Calculated properties

dissociation step *CCHCHCC → *CHCHC + *C2 on the (321) facet of Mo by harmonic transition-state theory on optB88-vdW//rev-vdW-DF2 (remark: the same calculation in rev-vdW-DF2 missed its lab check on barriers) => log10(k_1/s⁻¹), forward step, T = 200 °C 2.6, log10(k_1/s⁻¹), forward step, T = 300 °C 4.5, log10(k_1/s⁻¹), forward step, T = 400 °C 5.8, 300 °C reverse rate constant per site at unit coverages, log10(k/s⁻¹) 1.4
reaction NH₃(a) → NH₂(a) + H(a) on IrSi(011), Si termination, b < a < c axis convention by harmonic transition-state theory on r2SCAN+rVV10//rev-vdW-DF2 (remark: the same calculation in rev-vdW-DF2 missed its lab check on barriers) => log10(k_1/s⁻¹), forward step, T = 200 °C 6.1, log10(k_1/s⁻¹), forward step, T = 300 °C 7.2, log10(k_1/s⁻¹), forward step, T = 400 °C 8.0, 300 °C reverse rate constant per site at unit coverages, log10(k/s⁻¹) 4.9, log10 γ at 300 °C, γ = reaction probability per gas-surface collision 0.0
bond-breaking step that turns adsorbed CHOH into adsorbed HCO plus hydrogen adatom on Al/Ni-terminated NiAl(110) by harmonic transition-state theory on r2SCAN+rVV10//rev-vdW-DF2 (remark: the same calculation in rev-vdW-DF2 missed its lab check on barriers) => log10(k_1/s⁻¹), forward step, T = 200 °C 7.7, log10(k_1/s⁻¹), forward step, T = 300 °C 8.6, log10(k_1/s⁻¹), forward step, T = 400 °C 9.3, 300 °C reverse rate constant per site at unit coverages, log10(k/s⁻¹) 1.3
reaction Ti(CH3)* + H* → Ti* + CH4* on Si-terminated C54-TiSi2(111) by harmonic transition-state theory on rev-vdW-DF2 (remark: this method missed its lab check on barriers; the saddle is only one stage's, and another may be higher; DFT didn't follow the whole path) => base-10 logarithm of the per-site forward rate constant in s⁻¹ at 200 °C and unit coverages 8.0, base-10 logarithm of the per-site forward rate constant in s⁻¹ at 300 °C and unit coverages 8.7, base-10 logarithm of the per-site forward rate constant in s⁻¹ at 400 °C and unit coverages 9.2, 300 °C reverse rate constant per site at unit coverages, log10(k/s⁻¹) 8.0
reaction Ru(Me-amd)2(CO)2* → Ru(CH3NC(CH3)NCH2)(Me-amd)(CO)2* + H* on Ru(0001), Me-amd: N,N'-dimethylacetamidinate by harmonic transition-state theory on r2SCAN+rVV10//rev-vdW-DF2 (remark: the same calculation in rev-vdW-DF2 missed its lab check on barriers) => log10(k_1/s⁻¹), forward step, T = 200 °C 8.0, log10(k_1/s⁻¹), forward step, T = 300 °C 9.0, log10(k_1/s⁻¹), forward step, T = 400 °C 9.7, 300 °C reverse rate constant per site at unit coverages, log10(k/s⁻¹) -5.3, log10 γ at 300 °C, γ = reaction probability per gas-surface collision 0.0
the reaction C2H2* → CHC* + H* on Ni/Si-terminated NiSi(111) by harmonic transition-state theory on optB88-vdW//rev-vdW-DF2 (remark: the same calculation in rev-vdW-DF2 missed its lab check on barriers) => log10(k_1/s⁻¹), forward step, T = 200 °C -5.2, log10(k_1/s⁻¹), forward step, T = 300 °C -1.9, log10(k_1/s⁻¹), forward step, T = 400 °C 0.4, 300 °C reverse rate constant per site at unit coverages, log10(k/s⁻¹) 3.2, log10 γ at 300 °C, γ = reaction probability per gas-surface collision 0.0
the reaction Ni(CH2CCH2)* → Ni* + CH2CCH2* on Ni-terminated δ-Ni2Si(100) (axes b < a < c) by harmonic transition-state theory on rev-vdW-DF2 (remark: this method missed its lab check on barriers) => log10(k_1/s⁻¹), forward step, T = 200 °C 8.7, log10(k_1/s⁻¹), forward step, T = 300 °C 9.4, log10(k_1/s⁻¹), forward step, T = 400 °C 9.9, 300 °C reverse rate constant per site at unit coverages, log10(k/s⁻¹) 10.5
WOCl₄* + Si* → WOCl₃* + SiCl* on Si-terminated tetragonal WSi₂(112) by harmonic transition-state theory on RPBE//rev-vdW-DF2 (remark: the saddle has no imaginary mode on a rigid slab; the barrier may be far too high, as the path may not begin at the reactant's lowest pose) => base-10 logarithm of the per-site forward rate constant in s⁻¹ at 200 °C and unit coverages 5.7, base-10 logarithm of the per-site forward rate constant in s⁻¹ at 300 °C and unit coverages 6.8, base-10 logarithm of the per-site forward rate constant in s⁻¹ at 400 °C and unit coverages 7.6